DFT results

With PBE, we obtain for HfN₄Ti₂W (No. 156) (at a pressure of 4.5 GPa) an electronic density of states near the Fermi level (within about 0.2 eV) of 0.507 states/eV per atom.
With LDA, we obtain for AuCu₃Sn₄ (No. 12) an electronic density of states near the Fermi level (within about 0.2 eV) of 0.315 states/eV per atom.
With r2SCAN, we obtain for C₅Si₄V (No. 44) (in the NbSi₄C₅ lattice) an electronic density of states near the Fermi level (within about 0.2 eV) of 0.206 states/eV per atom, a near-EF spin polarization of 99.88 % and a max. atomic spin moment ms of 0.794 μB.
With rev-vdW-DF2, we obtain for HfS₃TeW (No. 156) (in the WMoS₃Te lattice) an electronic density of states near the Fermi level (within about 0.2 eV) of 0.602 states/eV per atom.
With WC, we obtain for TiTaAl2 (Pmmm) (at 6 GPa) an electronic density of states near the Fermi level (within about 0.2 eV) of 0.630 states/eV per atom and a Fermi-surface average of vF of 4.217 10⁵ m/s.
With WC, we obtain for an isolated sheet of GaKSSe an electronic density of states near the Fermi level (within about 0.2 eV) of 1.392 states/eV per atom.
Calculations on AlGaNSb (No. 25) with PBEsol yield an electronic density of states near the Fermi level (within about 0.2 eV) of 0.307 states/eV per atom and a Fermi-surface average of vF of 7.613 10⁵ m/s.
With LDA, we obtain for SrPt2BiP (I4mm) an electronic density of states near the Fermi level (within about 0.2 eV) of 0.519 states/eV per atom.
With revPBE+D3(BJ), we obtain for rock-salt AsLa (remark: doubtful) an electronic density of states near the Fermi level (within about 0.2 eV) of 0.115 states/eV per atom.
With PBE, we obtain for Au₂Li (No. 164) an electronic density of states near the Fermi level (within about 0.2 eV) of 0.253 states/eV per atom and a Fermi-surface average of vF of 11.97 10⁵ m/s.
With PBEsol, we obtain for Zr3TiSi4 (Pm) (-1% uniaxial strain along [010]) an electronic density of states near the Fermi level (within about 0.2 eV) of 0.288 states/eV per atom, a strain energy Es of 1.153 meV per atom and a σ_uniaxial (tensile > 0) of -1.990 GPa.
Calculations on As₂Pd (No. 139) (biaxially strained by +2.4% in the (001) plane, cell otherwise fixed) with LDA (VWN) yield an electronic density of states near the Fermi level (within about 0.2 eV) of 0.426 states/eV per atom and a Fermi-surface average of vF of 7.665 10⁵ m/s.
Calculations on Cu₄LiPSb₂ (No. 123) with PBE+D3(BJ) yield an electronic density of states near the Fermi level (within about 0.2 eV) of 0.407 states/eV per atom.
Calculations on ordered TiSi₀.₅Ge₀.₅ (No. 47) (under uniaxial strain of +1.6% in the [100] direction) with PBE yield an electronic density of states near the Fermi level (within about 0.2 eV) of 0.570 states/eV per atom.
Calculations on CGeSi₂ (No. 156) (under uniaxial strain of -2.4% in the [0001] direction) with GFN1-xTB (tight binding) yield an electronic density of states near the Fermi level (within about 0.2 eV) of 0.053 states/eV per atom, a strain energy Es of 7.259 meV per atom and a σ_uniaxial (tensile > 0) of -5.827 GPa.
Calculations on ordered Hf₀.₅Zr₀.₅ (No. 187) (biaxial ε∥ = +1%, (0001) plane) with revPBE yield an electronic density of states near the Fermi level (within about 0.2 eV) of 0.897 states/eV per atom, a Fermi-surface average of vF of 3.233 10⁵ m/s, a strain energy Es of 2.400 meV per atom and an average in-plane stress (tensile positive) of 1.759 GPa.